Relaxed structures from a DFT study of C2H2 adsorbed on Si(111), with one H on each top Si atom

They can include metastable forms and reference structures, such as a clean host or a free molecule. Learned potentials proposed many of the starting structures, and made any amorphous part.

A slab (C2H20Si54), relaxed in r2SCAN+rVV10 with the first 27 atoms held:
76
Lattice="11.531 0 0 -5.7655 9.9862 0 0 0 31" pbc="T T F"
H 1.922 1.11 5
H 5.766 1.11 5
H 9.609 1.11 5
H 0 4.438 5
H 3.844 4.438 5
H 7.687 4.438 5
H -1.922 7.767 5
H 1.922 7.767 5
H 5.766 7.767 5
Si 1.922 1.11 6.496
Si 5.766 1.11 6.496
Si 9.609 1.11 6.496
Si 0 4.438 6.496
Si 3.844 4.438 6.496
Si 7.687 4.438 6.496
Si -1.922 7.767 6.496
Si 1.922 7.767 6.496
Si 5.766 7.767 6.496
Si 0 0 7.28
Si 3.844 0 7.28
Si 7.687 0 7.28
Si -1.922 3.329 7.28
Si 1.922 3.329 7.28
Si 5.766 3.329 7.28
Si -3.844 6.657 7.28
Si 0 6.657 7.28
Si 3.844 6.657 7.28
Si 0.001 -0.001 9.629
Si 3.844 0.002 9.63
Si 7.688 0 9.629
Si -1.921 3.329 9.629
Si 1.924 3.328 9.63
Si 5.765 3.328 9.63
Si -3.842 6.657 9.628
Si 0.001 6.657 9.629
Si 3.845 6.657 9.629
Si 0.001 2.219 10.414
Si 3.845 2.219 10.425
Si 7.688 2.219 10.414
Si -1.92 5.547 10.417
Si 1.923 5.547 10.414
Si 5.768 5.547 10.414
Si -3.842 8.875 10.414
Si 0.001 8.876 10.414
Si 3.845 8.876 10.416
Si 0.003 2.216 12.765
Si 3.844 2.219 12.781
Si 7.689 2.219 12.765
Si -1.921 5.547 12.769
Si 1.926 5.548 12.765
Si 5.768 5.548 12.764
Si -3.842 8.875 12.764
Si 0.002 8.876 12.765
Si 3.846 8.876 12.767
Si 1.921 1.105 13.533
Si 5.771 1.107 13.53
Si 9.611 1.109 13.527
Si 0.004 4.436 13.524
Si 3.848 4.442 13.532
Si 7.689 4.437 13.529
Si -1.92 7.767 13.529
Si 1.924 7.766 13.527
Si 5.769 7.766 13.528
H 1.907 1.092 15.027
H 5.787 1.099 15.024
H 9.611 1.11 15.023
H 0.008 4.434 15.022
H 7.687 4.435 15.025
H 3.852 4.462 15.026
H -1.919 7.77 15.025
H 1.922 7.765 15.023
H 5.77 7.765 15.024
H 2.291 3.149 17.124
C 3.19 2.612 17.309
C 4.203 2.008 17.52
H 5.101 1.472 17.708

A slab (C2H20Si54), relaxed in r2SCAN+rVV10 with the first 27 atoms held:
76
Lattice="11.531 0 0 -5.7655 9.9862 0 0 0 31" pbc="T T F"
H 1.922 1.11 5
H 5.766 1.11 5
H 9.609 1.11 5
H 0 4.438 5
H 3.844 4.438 5
H 7.687 4.438 5
H -1.922 7.767 5
H 1.922 7.767 5
H 5.766 7.767 5
Si 1.922 1.11 6.496
Si 5.766 1.11 6.496
Si 9.609 1.11 6.496
Si 0 4.438 6.496
Si 3.844 4.438 6.496
Si 7.687 4.438 6.496
Si -1.922 7.767 6.496
Si 1.922 7.767 6.496
Si 5.766 7.767 6.496
Si 0 0 7.28
Si 3.844 0 7.28
Si 7.687 0 7.28
Si -1.922 3.329 7.28
Si 1.922 3.329 7.28
Si 5.766 3.329 7.28
Si -3.844 6.657 7.28
Si 0 6.657 7.28
Si 3.844 6.657 7.28
Si 3.844 0 9.629
Si 7.689 -0.001 9.63
Si 11.53 -0.001 9.63
Si -1.921 3.329 9.629
Si 1.923 3.328 9.628
Si 5.766 3.329 9.629
Si -3.843 6.657 9.629
Si 0 6.657 9.629
Si 3.844 6.659 9.63
Si 0.002 2.219 10.413
Si 3.845 2.219 10.417
Si 7.688 2.219 10.414
Si -1.921 5.548 10.416
Si 1.923 5.547 10.414
Si 5.766 5.548 10.415
Si -3.844 8.877 10.415
Si 0.001 8.876 10.414
Si 3.844 8.877 10.425
Si 0.002 2.22 12.763
Si 3.844 2.219 12.769
Si 7.69 2.22 12.764
Si -1.92 5.547 12.768
Si 1.922 5.547 12.764
Si 5.766 5.548 12.766
Si -3.844 8.877 12.766
Si 0.002 8.874 12.764
Si 3.842 8.878 12.781
Si 1.922 1.109 13.529
Si 5.769 1.108 13.524
Si 9.613 1.115 13.531
Si 0.003 4.437 13.528
Si 3.845 4.439 13.529
Si 7.688 4.438 13.527
Si -1.921 7.767 13.527
Si 1.919 7.762 13.532
Si 5.768 7.766 13.532
H 1.92 1.108 15.025
H 5.772 1.106 15.022
H 9.617 1.136 15.025
H 0.004 4.436 15.024
H 3.844 4.441 15.025
H 7.688 4.436 15.023
H 1.904 7.749 15.026
H -1.92 7.768 15.024
H 5.781 7.759 15.027
H 2.103 9.904 17.097
C 3.009 9.388 17.301
C 4.03 8.804 17.532
H 4.935 8.288 17.738

A slab (C2H20Si54), relaxed in r2SCAN+rVV10 with the first 27 atoms held:
76
Lattice="11.531 0 0 -5.7655 9.9862 0 0 0 31" pbc="T T F"
H 1.922 1.11 5
H 5.766 1.11 5
H 9.609 1.11 5
H 0 4.438 5
H 3.844 4.438 5
H 7.687 4.438 5
H -1.922 7.767 5
H 1.922 7.767 5
H 5.766 7.767 5
Si 1.922 1.11 6.496
Si 5.766 1.11 6.496
Si 9.609 1.11 6.496
Si 0 4.438 6.496
Si 3.844 4.438 6.496
Si 7.687 4.438 6.496
Si -1.922 7.767 6.496
Si 1.922 7.767 6.496
Si 5.766 7.767 6.496
Si 0 0 7.28
Si 3.844 0 7.28
Si 7.687 0 7.28
Si -1.922 3.329 7.28
Si 1.922 3.329 7.28
Si 5.766 3.329 7.28
Si -3.844 6.657 7.28
Si 0 6.657 7.28
Si 3.844 6.657 7.28
Si 0 0 9.629
Si 3.844 0.001 9.629
Si 7.688 -0.001 9.629
Si -1.921 3.328 9.629
Si 1.922 3.329 9.63
Si 5.765 3.328 9.629
Si -3.843 6.656 9.627
Si 0.001 6.657 9.629
Si 3.843 6.657 9.629
Si 0.001 2.219 10.418
Si 3.844 2.219 10.419
Si 7.688 2.218 10.416
Si -1.921 5.547 10.414
Si 1.923 5.547 10.418
Si 5.767 5.548 10.412
Si -3.843 8.874 10.411
Si 0.001 8.876 10.416
Si 3.845 8.876 10.416
Si 0.003 2.217 12.771
Si 3.841 2.22 12.773
Si 7.689 2.218 12.768
Si -1.92 5.546 12.764
Si 1.924 5.547 12.771
Si 5.767 5.548 12.762
Si -3.843 8.874 12.76
Si 0.001 8.875 12.768
Si 3.845 8.876 12.768
Si 1.922 1.102 13.531
Si 5.766 1.109 13.527
Si 9.611 1.108 13.531
Si 0.001 4.438 13.53
Si 3.849 4.441 13.53
Si 7.689 4.439 13.526
Si -1.922 7.765 13.526
Si 1.924 7.766 13.531
Si 5.769 7.765 13.527
H 1.918 1.082 15.024
H 5.769 1.108 15.025
H 9.61 1.109 15.027
H -0.01 4.445 15.025
H 7.688 4.44 15.022
H 3.861 4.455 15.024
H -1.924 7.766 15.022
H 1.923 7.767 15.027
H 5.772 7.764 15.022
H 3.645 2.387 17.09
C 2.702 2.838 17.286
C 1.639 3.342 17.509
H 0.696 3.791 17.707

A slab (C2H20Si54), relaxed in r2SCAN+rVV10 with the first 27 atoms held:
76
Lattice="11.531 0 0 -5.7655 9.9862 0 0 0 31" pbc="T T F"
H 1.922 1.11 5
H 5.766 1.11 5
H 9.609 1.11 5
H 0 4.438 5
H 3.844 4.438 5
H 7.687 4.438 5
H -1.922 7.767 5
H 1.922 7.767 5
H 5.766 7.767 5
Si 1.922 1.11 6.496
Si 5.766 1.11 6.496
Si 9.609 1.11 6.496
Si 0 4.438 6.496
Si 3.844 4.438 6.496
Si 7.687 4.438 6.496
Si -1.922 7.767 6.496
Si 1.922 7.767 6.496
Si 5.766 7.767 6.496
Si 0 0 7.28
Si 3.844 0 7.28
Si 7.687 0 7.28
Si -1.922 3.329 7.28
Si 1.922 3.329 7.28
Si 5.766 3.329 7.28
Si -3.844 6.657 7.28
Si 0 6.657 7.28
Si 3.844 6.657 7.28
Si 0.001 0.001 9.629
Si 3.844 0 9.629
Si 7.687 0.001 9.629
Si -1.922 3.329 9.63
Si 1.922 3.328 9.629
Si 5.766 3.328 9.629
Si -3.843 6.657 9.629
Si -0.001 6.657 9.629
Si 3.844 6.659 9.627
Si 0 2.219 10.418
Si 3.844 2.219 10.416
Si 7.688 2.219 10.418
Si -1.921 5.547 10.42
Si 1.924 5.549 10.412
Si 5.765 5.548 10.412
Si -3.843 8.876 10.416
Si 0 8.876 10.416
Si 3.844 8.877 10.414
Si 0.001 2.22 12.77
Si 3.845 2.219 12.768
Si 7.688 2.22 12.771
Si -1.921 5.543 12.774
Si 1.924 5.548 12.76
Si 5.765 5.548 12.76
Si -3.844 8.877 12.768
Si 0.002 8.877 12.768
Si 3.845 8.878 12.765
Si 1.923 1.109 13.531
Si 5.766 1.109 13.531
Si 9.611 1.11 13.53
Si 0.008 4.44 13.531
Si 3.845 4.44 13.527
Si 7.682 4.44 13.53
Si -1.921 7.765 13.527
Si 1.925 7.765 13.526
Si 5.766 7.766 13.526
H 1.924 1.108 15.027
H 5.766 1.108 15.027
H 9.611 1.099 15.025
H 0.027 4.443 15.024
H 3.845 4.443 15.022
H 7.661 4.444 15.024
H -1.921 7.769 15.024
H 1.925 7.763 15.022
H 5.766 7.763 15.022
H -1.938 5.414 17.031
C -1.935 4.375 17.259
C 9.597 3.204 17.513
H 9.598 2.165 17.737
